According to HSE06 hybrid DFT, the (101) TiZn surface [P4/mmm] (t_film = 9.0 Å) has a density of states N(E) averaged over approximately EF ± 0.2 eV of 0.823 states/eV per atom. At the HSE06 hybrid DFT level, a neutral Al vacancy (next to 8 Al and 4 Ta) in TaCuAl6 [P4/mmm] (32-atom host supercell, chemical potentials taken from the elemental phases) (remark: doubtful: it includes the strain energy of another functional's geometry) shows a defect formation energy of 1.01 eV. According to PET-OMAD-S (machine-learned potential), Zr substituting for Ti in TiCu2Al4 [R3m] (1 in 4) has a substitution energy E_sub of 0.24 eV. At the r2SCAN meta-GGA level, a neutral Na-on-Pd antisite defect in NaLuPd6O8 [Pm-3] (32-atom host supercell, chemical potentials taken from the elemental phases) shows a defect formation energy of -1.40 eV.